DFT results

r²SCAN+rVV10 predicts that C13H3BBr6F2N2S (space group P-1) has a m*_DOS (electrons) of 7.0 m₀, a conduction band effective density of states Nc at 300 K of 4.6e+20 cm^-3, an energy separation to the next conduction band of 0.09 eV, an effective hole mass of 4.1 m₀, a valence band DOS mass of 5.7 m₀ and a hole effective density of states (Nv) at 300 K of 3.5e+20 cm^-3.
r²SCAN+U gives PaUTi₂O₈ (space group P1) a m*_DOS (electrons) of 13 m₀, a conduction band effective density of states Nc at 300 K of 1.2e+21 cm^-3, a separation between the lowest conduction band and the next one of the same spin of 0.01 eV, an effective hole mass of 25 m₀, a valence band DOS mass of 18 m₀ and a hole effective density of states (Nv) at 300 K of 1.9e+21 cm^-3.
DFT-HSE06 gives Rb₂Os₃O₅Cl₇ (space group C2/c) a calculated band gap of 0.0 eV.
DFT-r2SCAN predicts that Ru₂IrGa₃ (space group P4/mmm) has a reflectance dip wavelength of 660 nm and a reflectance at the local minimum of the reflection spectrum of 35 %.
DFT-r2SCAN predicts that Na4Sc3AlO8 (space group R-3m) has a volume per atom of 11 Å³/atom.
DFT-HSE06 gives Rb₃Mg₂SnCl₉ (space group P3̄m1) a calculated direct gap Eg^dir of 4.46 eV, a calculated electronic band gap Eg with SOC included of 3.96 eV and a calculated spin-orbit-corrected direct band-gap energy of 4.40 eV.
r²SCAN+U gives tantalite (FeTa₂O₆) an unsigned on-site spin magnetic moment (Fe, w/ SOC) of 3.44 Bohr magnetons and a net spin moment with SOC of 4.00 μB per formula unit.
DFT-r2SCAN gives HfFe₆Zn₆ (space group Immm) a zz component of the Hf electric-field-gradient tensor in its principal axis system of 6.92 ×10²¹ V/m², a η of the EFG at Hf of 0.48, a Hf quadrupolar coupling magnitude of 564 MHz and a highest nuclear quadrupole resonance frequency of hafnium of 118 MHz.